First-principles data

crystal & case & method & remark & result \\
\hline
In-Ga-Zn oxide (amorphous, 2:1:3 metal atomic ratio) & O atom (of a hydroxyl; neighbours Zn at 2.06 Å (which has 4 O), In at 2.08 Å (5 O), Zn at 2.14 Å (5 O); H at 1.037 Å; 1.04 Å from the defect) at interstitial H (charge +1; as a hydroxyl; nearest metals In at 2.4 Å, Zn at 2.4 Å, Zn at 2.5 Å, Zn at 2.6 Å and Zn at 2.7 Å) & HSE06 on r2SCAN geometries & such values missed their lab check; a learned potential made the glass & ¹⁷O quadrupolar coupling constant C_Q 3.73 MHz; EFG asymmetry parameter η 0.39 \\
aqueous-phase hydrolysis of the Hf-O linkage by water in the Hf(OH)$_3$-OHf(OH)$_3$ cluster representing HfO$_2$ & hydrolysis in pure water, 2 additional explicit water molecules & ωB97M-V/C-PCM//B3LYP-D4 & this method missed its lab check; the metal has fewer neighbors than in many solids, so may react far more easily than its film; the metal may hold too few waters; ωB97M-V's barriers on metals are below measured ones; forms with a further bridge, which can be much lower, were left out & Gibbs free energy barrier at 25 °C (largest rise from the reactants or any preceding minimum) 73.2 kJ/mol; log10 of the per-bond transition state theory rate in s⁻¹ at 25 °C in pure H2O 0.0 \\